Simulation summary

At the LC-ωPBE-D3(BJ)/SMD//B3LYP-D4 level, the reaction B(NH2)2(NHB(NH2)2) + H2O → B(NH2)3 + B(OH)(NH2)2 in aqueous solution (1 M undissociated species in pure water, implicit solvent only) (remark: checked against only a few measurements) shows a reaction free energy at 25 °C of -47.4 kJ mol⁻¹.